Calculated properties

Compound  Space group  Method  Remark  Result
Rb2NaAlH6  Fm-3m  LDA  -  harmonic average of the effective mass of holes over crystal directions 0.875 m₀
CsRb₂KI₄  Cmmm  PBEsol  -  harmonic average of the effective mass of holes over crystal directions 1.067 m₀; Voigt–Reuss–Hill shear modulus 5.21 GPa; VRH Young's modulus 13.49 GPa; largest normal-mode wavenumber at the simulation cell's Brillouin-zone center 103.5 cm-1; energy relative to the composition-weighted average of Rb₃KI₄ and Cs₃KI₄ in their Cmmm forms -1.202 meV atom⁻¹; ν_H 0.295
RbBrCl2  R-3m  vdW-DF-cx  -  harmonic average of the effective mass of holes over crystal directions 1.849 m₀; Voigt–Reuss–Hill shear modulus 7.52 GPa; VRH Young's modulus 18.99 GPa; elastic constant C11 24.37 GPa; elastic constant C12 9.72 GPa
Cd3Zn3Se5Te  P3m1  PBEsol  -  harmonic average of the effective mass of holes over crystal directions 0.217 m₀
Sr₂HfZr₂O₈  C2/m  r²SCAN  -  harmonic average of the effective mass of holes over crystal directions 2.409 m₀; largest normal-mode wavenumber at the simulation cell's Brillouin-zone center 659.1 cm-1; energy relative to the composition-weighted average of Sr₂Hf₃O₈ and Sr₂Zr₃O₈ in their C2/m forms -2.238 meV atom⁻¹
AgHg₂AlTe₄  I4̄2m  r2SCAN+rVV10  -  harmonic average of the effective mass of holes over crystal directions 0.138 m₀
Cs₂SCl₄Br₂  I4/mmm  r2SCAN+D3(BJ)-ATM  -  harmonic average of the effective mass of holes over crystal directions 1.995 m₀
Cs₃RbAu₂P₂  Pm  r²SCAN  -  harmonic average of the effective mass of holes over crystal directions 1.015 m₀
Al₇P₅Sb₂  R3m  r2SCAN+SOC  doubtful: the gap is so narrow that the bands may be inverted  harmonic average of the effective mass of holes over crystal directions 0.265 m₀
Ba2SnO4  Fddd  r2SCAN+rVV10  doubtful  harmonic average of the effective mass of holes over crystal directions 1.913 m₀
AgH₄MoNSe₄  I4̄  r2SCAN+D3(BJ)  -  harmonic average of the effective mass of holes over crystal directions 1.066 m₀
Rb₂Mg₂H₄ClF  I4/mmm  r2SCAN+D4  -  harmonic average of the effective mass of holes over crystal directions 0.690 m₀; largest normal-mode wavenumber at the simulation cell's Brillouin-zone center 1077 cm-1
SnSi₅C₆  P3m1  rev-vdW-DF2  -  harmonic average of the effective mass of holes over crystal directions 0.616 m₀
CsBe2Cl5  C2  LDA+SOC  doubtful  harmonic average of the effective mass of holes over crystal directions 1.450 m₀
CuY₃N₂S₂  P4̄m2  mTASK  -  harmonic average of the effective mass of holes over crystal directions 1.150 m₀
Na₂Mg₂SbBi  P4mm  PBEsol  -  harmonic average of the effective mass of holes over crystal directions 0.338 m₀; Voigt–Reuss–Hill shear modulus 15.14 GPa; VRH Young's modulus 38.34 GPa; elastic constant C11 62.10 GPa; elastic constant C12 6.37 GPa
Cs₂AuI  R3m  PBEsol  -  harmonic average of the effective mass of holes over crystal directions 0.775 m₀; Voigt–Reuss–Hill shear modulus 4.10 GPa; VRH Young's modulus 10.79 GPa; elastic constant C11 13.09 GPa; elastic constant C12 7.76 GPa
Sr₂PbS₃  P3̄m1  PBEsol  -  harmonic average of the effective mass of holes over crystal directions 0.439 m₀; Voigt–Reuss–Hill shear modulus 32.81 GPa; VRH Young's modulus 82.22 GPa; elastic constant C11 95.56 GPa; elastic constant C12 28.72 GPa
RbPbSbBr6  P312  revTPSS  doubtful  harmonic average of the effective mass of holes over crystal directions 4.318 m₀
LiCa₂SbO  P4/mmm  PBEsol  doubtful: the gap is so narrow that the bands may be inverted  harmonic average of the effective mass of holes over crystal directions 0.079 m₀
In₄GaP₅  I4̄  optB86b-vdW  -  harmonic average of the effective mass of holes over crystal directions 0.130 m₀
Ga₃AlAsSbP₂  Pmm2  AM05  doubtful  harmonic average of the effective mass of holes over crystal directions 0.302 m₀
AuPS₂  Cm  r2SCAN+D3(BJ)  -  harmonic average of the effective mass of holes over crystal directions 0.824 m₀
BeZn₅Se₆  P3m1  PBEsol  -  harmonic average of the effective mass of holes over crystal directions 0.304 m₀; Voigt–Reuss–Hill shear modulus 30.07 GPa; VRH Young's modulus 78.40 GPa; elastic constant C11 107.0 GPa; elastic constant C12 49.05 GPa